DFT results

[HSE06+BSE] cubic YGaF6 (yttrium gallium fluoride) (Fm-3m): exciton binding energy (lowest direct state) = 2.206 eV, spectral position of the lowest-energy bright exciton = 7.413 eV, index of refraction at 589 nm (excitons included) = 1.486
[optB86b-vdW] Sn3SiGe4 (Cm), at 2 GPa: electronic density of states near the Fermi level (within about 0.2 eV) = 0.104 states/eV per atom
[PBEsol] monoclinic ZnC4H4S4 (C2): one-third of the trace of the high-frequency dielectric tensor = 3.873, orientationally averaged refractive index in the long-wavelength limit = 1.968
[PET-OMAD-S (machine-learned potential)] cubic intermetallic Na2LiPb (F-43m) (remark: without LO-TO splitting): highest-frequency Γ mode without LO–TO splitting = 216 cm^-1
[r2SCAN+rVV10] orthorhombic ordered Ga0.75Al0.25As0.5Sb0.5 (Pmm2): mean atomic volume = 25.5 Å³ per atom
[HLE17] tetragonal Cs2ZnSnTe4 (cesium zinc tin telluride) (I-42m): average electron effective mass = 0.63 m_e
[PBEsol+DMFT] hexagonal intermetallic TiNbAl (P63/mmc): maximum dynamically screened moment of a d shell in the paramagnetic state = 0.099 μ_B, largest instantaneous d-shell moment m_inst = 1.730 μ_B, mass enhancement factor = 1.139
[CHGNet 0.3.0 (machine-learned potential)] rhombohedral ordered Mg0.5Cd0.5S (R3m), (0001)-plane biaxial strain: +1.5%: mean atomic volume = 25.0 Å³ per atom
[DD-r2SCANH+SOC] trigonal RbHgInF6 (rubidium mercury indium fluoride) (P312), at the lattice parameters of RbHgScF6: calculated Eg = 8.29 eV
[GLLB-SC] orthorhombic BaISe (Immm) (remark: doubtful): directionally averaged hole effective mass (harmonic mean) = 2.601 m_e
[r²SCAN] Rh5Zn (P4/mmm), +2.4% biaxial strain in the (001) plane, other dimensions held: mean NN distance = 2.697 Å, minimum first-shell distance around Rh = 2.688 Å, longest Rh–X distance (X = first-shell neighbor) = 2.770 Å
[r²SCAN] Al3BP3Sb (P3m1): electronic density of states near the Fermi level (within about 0.2 eV) = 0.131 states/eV per atom